Computed values

Sb2SeS2 in Pnma, holes / HSE06+SOC / highest power factor over relaxation time (with a coefficient of at least 100 microvolt per K, 300 K): 5.4 ×10¹⁰ W/(m K² s) / highest power factor over relaxation time (with a coefficient of at least 100 microvolt per K, 600 K): 26 ×10¹⁰ W/(m K² s)